Calculated properties

rev-vdW-DF2//r²SCAN+rVV10 run on Ru (0001), bare, reaction [C5H6O2]H* + CoCp2 → [C5H6O2]Co(C5H5)* + CpH (CoCp2 = bis(cyclopentadienyl)cobalt) at a full inhibitor layer of acetylacetone (enol) (bound by Hacac → C5H7O2* + ½ H2; 2.5 per nm²), less one molecule per cell,, 1.57 nm² supercell (remark: not checked against measurements; a structure isn't fully relaxed; from a constrained structure, not a true saddle) finished: apparent activation energy relative to the separated reactants = 1.78 eV, reaction barrier from the adsorbed state = 2.88 eV
r²SCAN+rVV10 run on Cu (111), bare, reaction HfCp(NMe2)3 → C11H22HfN3* + H* (by C-H scission; HfCp(NMe2)3 = (cyclopentadienyl)tris(dimethylamido)hafnium) at a full inhibitor layer of octylphosphonic acid (bound by OctPO3H2 → PC8H18O3* + ½ H2; 5.4 per nm²), 1.48 nm² supercell (remark: not checked against measurements; a surface atom is drawn up, over an unknown barrier; from a constrained structure, not a true saddle; its electronic state is in doubt) finished: apparent activation energy relative to the separated reactants = 4.29 eV, reaction barrier from the adsorbed state = 4.86 eV, transition-state destabilization by the inhibitor (positive if raised), inhibited minus uninhibited surface at their respective best sites = 4.94 eV
rev-vdW-DF2//r²SCAN+rVV10 run on a-HfO2 with a surface OH coverage of 6.7 per nm², reaction Hf(NMe2)4 → HfC8H24N4(H)* (in which the surface's O-H bond parts, with what it took from the surface in brackets; Hf(NMe2)4 = tetrakis(dimethylamido)hafnium) at a full inhibitor layer of 1-hexyne (bound by BuCCH + OH* → C6H9* + H2O; 5.0 per nm²), 1.19 nm² supercell (remark: not checked against measurements; a higher saddle may lie on the way; an unconfirmed saddle; one patch of a glass that a learned potential made; the inhibitors move aside, over an unknown barrier) finished: apparent activation energy relative to the separated reactants = 2.32 eV, reaction barrier from the adsorbed state = 3.01 eV
r²SCAN+rVV10 run on pristine TiN(100), reaction [C6H6N]* + CCTBA → [C6H6N]Co2(CO)5(C6H10)* + CO (CCTBA = dicobalt hexacarbonyl tert-butylacetylene) at a full inhibitor layer of aniline (bound by aniline → C6H6N* + ½ H2; 4.5 per nm²), less one molecule per cell,, 1.78 nm² supercell (remark: not checked against measurements; from a constrained structure, not a true saddle) finished: apparent activation energy relative to the separated reactants = 2.03 eV, reaction barrier from the adsorbed state = 2.89 eV
r²SCAN+rVV10 run on a-SiO2 with a surface OH coverage of 4.1 per nm², reaction O-[C3H9Si]* + NiCp2 → O-Ni(C5H5)* + [C3H9Si]C5H5 (NiCp2 = bis(cyclopentadienyl)nickel) at a full inhibitor layer of (dimethylamino)trimethylsilane (bound by SiMe3(NMe2) + H* → SiC3H9* + C2H7N; 2.8 per nm²), less one molecule per cell,, 1.45 nm² supercell (remark: not checked against measurements; a higher saddle may lie on the way; an unconfirmed saddle; one patch of a glass that a learned potential made; the slab has a lower form) finished: apparent activation energy relative to the separated reactants = 2.71 eV, reaction barrier from the adsorbed state = 3.40 eV
optB88-vdW//r²SCAN+rVV10 run on W (110), bare, reaction MoCl5 → MoCl4* + Cl* at a full inhibitor layer of phenol (bound by phenol → C6H5O* + ½ H2; 2.7 per nm²), less one molecule per cell,, 1.48 nm² supercell (remark: not checked against measurements) finished: apparent activation energy relative to the separated reactants = -3.94 eV, reaction barrier from the adsorbed state = 0.11 eV, transition-state destabilization by the inhibitor (positive if raised), inhibited minus uninhibited surface at their respective best sites = 2.06 eV, reaction energy from the separated reactants to the adsorbed products = -4.68 eV
optB88-vdW//r²SCAN+rVV10 run on w-CoO(0001) with a bridging OH density of 5.7 × 10¹⁴ cm⁻² (Co native oxide model), reaction O-[C6H11]* + HfCl4 → O-HfCl3* + [C6H11]Cl at a full inhibitor layer of 3-hexyne (bound by hexyne + H* → C6H11*; 2.8 per nm²), 1.40 nm² supercell (remark: not checked against measurements; from a constrained structure, not a true saddle; this method nearly closes the oxide's gap) finished: apparent activation energy relative to the separated reactants = 2.44 eV, reaction barrier from the adsorbed state = 2.92 eV
optB88-vdW//r²SCAN+rVV10 run on Ir (111), bare, reaction Hf(NMe2)4 → C8H23HfN4* + H* (by C-H scission; Hf(NMe2)4 = tetrakis(dimethylamido)hafnium) at a full inhibitor layer of (dimethylamino)trimethylsilane (bound by SiMe3(NMe2) → SiC5H14N* + ½ H2; 1.9 per nm²), less one molecule per cell,, 1.59 nm² supercell (remark: not checked against measurements) finished: apparent activation energy relative to the separated reactants = -1.67 eV, reaction barrier from the adsorbed state = 0.92 eV, transition-state destabilization by the inhibitor (positive if raised), inhibited minus uninhibited surface at their respective best sites = 0.83 eV, reaction energy from the separated reactants to the adsorbed products = -2.28 eV
ωB97M-V//r²SCAN+rVV10 run on amorphous Si3N4 surface with 4.3 NH2 nm⁻² and 4.3 NH nm⁻², reaction [C8H17O3P]H* + HfCp(NMe2)3 → [C8H17O3P]Hf(C5H5)(NMe2)2* + HNMe2 (HfCp(NMe2)3 = (cyclopentadienyl)tris(dimethylamido)hafnium) at a full inhibitor layer of octylphosphonic acid (bound by OctPO3H2 + NH2* → PC8H18O3* + NH3; 4.3 per nm²), 1.16 nm² supercell (remark: not checked against measurements; from a constrained structure, not a true saddle; its edge-sharing tetrahedra may be unusually reactive; one patch of a glass that a learned potential made; the slab has a lower form) finished: apparent activation energy relative to the separated reactants = 4.49 eV, reaction barrier from the adsorbed state = 5.20 eV
optB88-vdW//r²SCAN+rVV10 run on amorphous MoO3 slab with a surface OH density of 4.1 per nm², modeling the native oxide on molybdenum, reaction C6H11O* + H2O → C6H12O + OH* at a full inhibitor layer of 3-hexyne (bound by hexyne + H* → C6H11*; 2.7 per nm²), 1.46 nm² supercell (remark: r2SCAN+rVV10 missed its lab check on layers' densities and losses; a higher saddle may lie on the way; one patch of a glass that a learned potential made; the reference surface relaxed to a lower form) finished: apparent activation energy relative to the separated reactants = 0.84 eV
r²SCAN+rVV10 run on a-Al2O3 with a surface OH coverage of 7.2 per nm², reaction [C6H6N]* + GaCl3 → Cl* + [C6H6N]GaCl2 at a full inhibitor layer of aniline (bound by aniline + OH* → C6H6N* + H2O; 4.5 per nm²), less one molecule per cell,, 1.11 nm² supercell (remark: not checked against measurements; from a constrained structure, not a true saddle; one patch of a glass that a learned potential made; the slab has a lower form) finished: apparent activation energy relative to the separated reactants = -0.36 eV, reaction barrier from the adsorbed state = 0.91 eV
rev-vdW-DF2//r²SCAN+rVV10 run on Co (0001), bare, reaction Ru(PhEt)(Et-chd) → Ru(PhEt)* + Et-chd* (Ru(PhEt)(Et-chd) = (1-ethyl-1,4-cyclohexadiene)(ethylbenzene)ruthenium), 1.47 nm² supercell (remark: r2SCAN+rVV10 missed its lab check on barriers; from a constrained structure, not a true saddle) finished: apparent activation energy relative to the separated reactants = -0.66 eV
rev-vdW-DF2//r²SCAN+rVV10 run on a-InGaZnO4 with a surface OH coverage of 6.9 per nm², reaction MoOCl4 → MoOCl3* + Cl*, 1.16 nm² supercell (remark: r2SCAN+rVV10 missed its lab check on barriers; a higher saddle may lie on the way; one patch of a glass that a learned potential made; other bonds change too; the slab has a lower form) finished: apparent activation energy relative to the separated reactants = -1.91 eV